{"compound": "HfNbO₄", "space_group": "P2₁", "method": "PBE", "mass per unit volume [g/cc]": 8.179, "average nearest-neighbor distance [angstrom]": 2.075, "a-axis lattice constant [angstrom]": 5.094, "length of lattice vector b [angstrom]": 5.118, "c-axis length [angstrom]": 5.330, "lattice parameter β (conventional cell) [°]": 101.5}
{"compound": "Cd₂Pb₂SSeTe₂", "space_group": "Pm", "system": "(1,1) superlattice", "method": "PBE", "mass per unit volume [g/cc]": 6.373, "average nearest-neighbor distance [angstrom]": 2.750, "a-axis lattice constant [angstrom]": 4.685, "length of lattice vector b [angstrom]": 4.501, "c-axis length [angstrom]": 12.47, "lattice parameter β (conventional cell) [°]": 94.95}
{"compound": "Sc₂AlGaN₄", "space_group": "P4/mmm", "system": "(2,2) superlattice", "method": "PBE", "mass per unit volume [g/cc]": 4.787, "average nearest-neighbor distance [angstrom]": 2.157, "a-axis lattice constant [angstrom]": 3.091, "c-axis length [angstrom]": 17.62, "average distance from Ga to its 6 nearest neighbors [angstrom]": 2.215, "average distance from Al to its 6 nearest neighbors [angstrom]": 2.167}
{"compound": "Si₆GeCSn₄", "space_group": "Pc", "system": "(2,2) superlattice", "method": "PBEsol", "mass per unit volume [g/cc]": 4.614, "average nearest-neighbor distance [angstrom]": 2.260, "a-axis lattice constant [angstrom]": 5.748, "length of lattice vector b [angstrom]": 7.310, "c-axis length [angstrom]": 13.60, "lattice parameter β (conventional cell) [°]": 113.5}